Computed values

Ru3CuAl2 (P-3m1), (10-10) surface, 10.9 Å film by DFT (r2SCAN) → density of states within about 0.2 eV of the Fermi level 0.793 states/eV per atom
Fe4CoSi (P4/mmm, No. 123) by PBEsol+DMFT → calculated band gap 0.00 eV
Rb2PdHg2Cl8 (C2/m, No. 12) by RS-DDH → calculated widest gap near the Fermi level 5.061 eV, calculated gap between filled and empty levels 5.061 eV
(11-20)-oriented Ti4AuC2As surface (P-6m2, No. 187), 4.6-Å-thick slab by hybrid DFT (HSE06) → density of states within about 0.2 eV of the Fermi level 0.433 states/eV per atom
(100)-oriented Na2AgCl3 surface (I4/mmm, No. 139), 7.8-Å-thick slab by N12-SX → calculated band gap 3.71 eV
Mg2CdTe3 (Cc, No. 9) by DFT (PBEsol) → calculated widest gap near the Fermi level 1.758 eV, calculated gap between filled and empty levels 1.758 eV
RbKNaSb (F-43m), Sn substituting for Sb, 1 in 8 by DFT-LDA → net spin moment of the cell 1 μB, largest spin moment on one atom 0.505 μB
WCoNi2Si5 (P3m1, No. 156) by EV93 → density of states within about 0.2 eV of the Fermi level 0.274 states/eV per atom
tellurium(VI) oxide (TeO3) (R-3c, No. 167) by DFT (r2SCAN) → formation energy -0.93 eV/atom; vs expt.: formation enthalpy = -348 kJ/mol (298 K)
RuRh2NiAl4 (Amm2, No. 38) by DFT (r2SCAN) → density of states within about 0.4 eV of the Fermi level 0.283 states/eV per atom
ZnNi2Se4 (I41/amd, No. 141), neutral antisite Zn on the Ni sublattice (ZnNi), 28 atoms per supercell, pure elements as reference by r2SCAN+rVV10 → formation energy -0.24 eV
(100)-oriented RbNa2SbO4 surface (I-42m, No. 121), 14.9-Å-thick slab by r2SCAN+D3(BJ)-ATM → surface energy 0.68 J/m2